First-principles data

| compound | system | theory | remark | initial-state Zn 1s binding energy relative to the average for zinc in the defect-free film [eV] | initial-state Zn 1s core-level shift (CLS) from the same atom's binding energy in the pristine structure [eV] |
|---|---|---|---|---|---|
| amorphous mixed oxide of indium, gallium and zinc in the atomic proportions 2:1:1 | Zn atom (bonded to 4 O and 1 H; to 5 O without the defect; 2.16 Å from the defect) at an O vacancy holding one H (charge +1; as H on metal; the missing O was bonded to 2 In, 1 Ga and 1 Zn; nearest metals In at 2.1 Å, Zn at 2.2 Å, In at 2.2 Å, Ga at 2.5 Å and Zn at 3.0 Å) | r2SCAN | not checked against measurements; a learned potential made the glass; without the cell's charged background, about 0.2 eV higher per unit of positive charge; with the core hole its sign may differ | 0.26 | 0.34 |